OFR2 predicts that a neutral Cu vacancy in Ni2CuIn (space group I-4m2) (32-atom cell) has a near-Fermi-level density of states (DOS, window half-width ≈ 0.4 eV) of 0.837 states/eV per atom. DFT-PBEsol gives a neutral vacant Y site (Va_Y) in cubic B12BaY (space group Fm-3m) (supercell of 56 atoms) a near-Fermi-level density of states (DOS, window half-width ≈ 0.4 eV) of 0.058 states/eV per atom. DFT-HSE06 gives Ra2TeH2 (space group I4/mmm) a unit-cell parameter a of 4.499 angstrom, a c of 14.46 angstrom, a ρ of 6.600 g/cm3, a mean NN distance of 2.957 angstrom and a shortest nearest-neighbor distance of 2.753 angstrom. DFT-PBEsol gives a slab cut parallel to the (11-20) plane of Au2Ga2SnSr (~9 Å thick) a near-Fermi-level density of states (DOS, window half-width ≈ 0.2 eV) of 0.434 states/eV per atom. DFT-r2SCAN predicts that the (100) surface of CaRhAsF (space group P4/nmm) (10.0 Å film) has a surface energy σ of 0.9 J/m². DFT-HSE06 gives monoclinic BaN3W(0 1 0) surface (space group C2/m) (film 5.8 angstroms in thickness) a computed energy gap of 1.4 eV. DFT-r2SCAN predicts that trigonal BaLaPd2Sb2 (space group P-3m1) has a unit-cell parameter a of 4.607 angstrom, a c of 9.115 angstrom, a ρ of 7.261 g/cm3, a mean NN distance of 2.933 angstrom and a shortest nearest-neighbor distance of 2.661 angstrom. DFT-PBEsol predicts that a slab cut parallel to the (110) plane of Cu4Ni (film thickness ~8 Å, {210}-oriented with respect to the parent cubic axes, Co in place of the outermost Cu) has a work function Φ of 4.4 eV. DFT-r2SCAN gives tetragonal Br4Cs2I2Ta (space group I4/mmm) a heat of formation of -1.5 eV/atom. PET-OMAD-S (machine-learned potential) predicts that an In-for-Mg substitution (In_Mg) (14-fold site) in hexagonal Mg4Zn3 (space group P6/mmm) (sublattice concentration 1/24) has a substitutional energy of 0.1 eV. evGW0@r2SCAN predicts that a neutral As antisite on the Sb site (As_Sb) (site 2 of 2) in triclinic As5Ga7Sb2 (space group P1) (supercell of 28 atoms) has a computed width of the largest electronic gap close to EF of 1.004 eV and a computed energy gap between occupied and unoccupied states of 1.004 eV. DFT-PBEsol gives a neutral Al vacancy (next to 6 Al, 2 Au and 6 Pd) in Pd5AuAl6 (space group P2/m) (24-atom cell) a near-Fermi-level density of states (DOS, window half-width ≈ 0.4 eV) of 0.327 states/eV per atom. DFT-HSE06 gives orthorhombic CdGeInSe4Tl (space group I222) a mean atomic volume of 28 Å^3/atom. MACE-MPA-0 (machine-learned potential) predicts that a neutral vacant Al site (Va_Al) (site 2 of 2) in monoclinic ordered Sc0.2In0.4Al0.4N (space group Cm) (pure-element reservoirs, 30-atom supercell) has a defect formation energy of 4.8 eV. HSE12 predicts that Al6PAs4Sb (space group Pm) has a computed width of the largest electronic gap close to EF of 1.728 eV and a computed energy gap between occupied and unoccupied states of 1.728 eV. DFT-r2SCAN gives tetragonal Al3Fe4V (space group P4/mmm) a near-Fermi-level density of states (DOS, window half-width ≈ 0.4 eV) of 0.660 states/eV per atom, a spin polarisation near the Fermi level of -61.12 % and a maximum local spin moment of 0.947 μ_B. DFT-r2SCAN gives the (11-20) surface of MgScS2 (space group R-3m) (5.4 Å film) a work function Φ of 2.9 eV. DFT-PBEsol predicts that a neutral vacant Mg site (Va_Mg) in a sheet of MgO4Sn3 (supercell of 32 atoms) has a total spin magnetic moment of the cell of 2 μ_B and a maximum local spin moment of 0.113 μ_B. MACE-MPA-0 (machine-learned potential) predicts that a neutral vacant Si site (Va_Si) in tetragonal AlSiTa4 (space group P4/mcc) (pure-element reservoirs, 24-atom supercell) has a defect formation energy of 3.4 eV. DFT (LDA) predicts that a neutral vacant Te site (Va_Te) (site 4 of 4) in orthorhombic Mg2Te7Zn5 (space group Imm2) (pure-element reservoirs, 28-atom supercell) (remark: doubtful: it includes the strain energy of another functional's geometry) has a defect formation energy of 3.4 eV. DFT-r2SCAN gives In substituting for Si in Li2CdSiO4 (space group Pmn21) (1 in 4) a unit-cell parameter a of 6.633 angstrom, a length of lattice vector b of 5.442 angstrom, a c of 5.074 angstrom, an avg. dopant–NN distance (4 neighbors) of 2.033 angstrom and a change in cell volume per atom of 4.716 %. MACE-MPA-0 (machine-learned potential) predicts that tetragonal NpO4Se4Th3 (space group I4mm) has a compression modulus of 114 GPa. DSH gives a Bi-for-Pt substitution (Bi_Pt) in half-Heusler GePtTi (x_Bi = 12.5%) (remark: doubtful: the moment doesn't fit the electron count, so bands are partly filled on this k-mesh) a computed energy gap between occupied and unoccupied states of 0.000 eV, a total spin magnetic moment of the cell of 3.25 μ_B and a maximum local spin moment of 0.879 μ_B. DFT-PBEsol gives hexagonal CsS2Sc(11-20) surface (space group P6_3/mmc) (film 9.6 angstroms in thickness) an E_vac − E_CBM of 2.3 eV.